{"compound": "orthorhombic (Pca2_1) Hf0.5Zr0.5O2(001) ferroelectric capacitor with Ta-terminated TaN(111) electrodes at zero bias", "system": "8 cation planes thick, ordered alloy, rock-salt TaN strained to fit the film, abrupt single-domain model, polarization counted from cubic fluorite, with 1/2 O added for each outermost cation at its top interface, polarized toward the top interface, at the interface that the polarization points away from", "method": "r²SCAN+rVV10", "remark": "not checked against measurements; an electrode reconstructed", "density of atomic contacts across the interface between film-side O and electrode-side Ta [per nm²]": 22.7, "shortest O(film)–Ta(electrode) distance [Å]": 2.12, "average O(film)–Ta(electrode) contact distance [Å]": 2.19, "density of atomic contacts across the interface between film-side Zr and electrode-side Ta [per nm²]": 13.9, "shortest Zr(film)–Ta(electrode) distance [Å]": 2.92, "average Zr(film)–Ta(electrode) contact distance [Å]": 3.46}